Computed values

Crystal  Space group  System  Functional  Remark  Result  experimental value
PbS2  No. 186  -  LDA  doubtful: it relaxed to a cell whose proportions differ from the given one's by over 8%  volume 22.0 Å³/atom  -
Cs2SrClI3  No. 71  -  r2SCAN  -  volume 50.9 Å³/atom  -
Mg3V2O8  No. 64  -  HSE06  -  calculated smallest direct gap 4.910 eV  optical gap 3.85 eV (fundamental absorption boundary, optical absorption)
Lu4SnTe4  No. 12  -  PBEsol  -  density of states within about 0.2 eV of the Fermi level 0.160 states/eV per atom  -
Mg3Y3PtCu2  No. 189  at 8 GPa  HSE06  -  calculated band gap 0.00 eV  -
PtAg3  Pm-3m  at 8 GPa  PET-OMat-S (machine-learned potential)  -  volume 16.1 Å³/atom  -
ScRhGe  No. 189  +0.8% uniaxial strain along [11-20]  HSE06  -  density of states within about 0.2 eV of the Fermi level 0.252 states/eV per atom; energy relative to the unstrained cell 0.692 meV/atom; uniaxial stress, positive in tension 1.701 GPa  -
Y2FeC2  No. 12  -1.5% biaxial strain in the (001) plane  PET-OMat-S (machine-learned potential)  -  energy relative to the unstrained cell 5.157 meV/atom; mean in-plane stress, positive in tension -3.677 GPa  -